{"compound": "CaY15O24 (calcium yttrium oxide)", "space_group": "C2", "method": "r²SCAN", "⟨q_Bader⟩(Ca) [e]": 1.57, "⟨q_Bader⟩(Y) [e]": 2.21, "⟨q_Bader⟩(O) [e]": -1.45}
{"compound": "TlVW2O8 (thallium vanadium tungsten oxide)", "space_group": "P-3m1", "method": "r²SCAN+U", "splitting between the top valence band and the next same-spin band [eV]": 0.05}
{"compound": "C3H9AsN6O4", "space_group": "P-1", "method": "r²SCAN+rVV10", "mean atomic volume [Å^3/atom]": 9.4}
{"compound": "PbCuVO4(OH)", "space_group": "Pnma", "method": "r²SCAN", "stiffness coefficient c44 [GPa]": 27.2, "stiffness coefficient c55 [GPa]": 28.9, "stiffness coefficient c66 [GPa]": 38.1}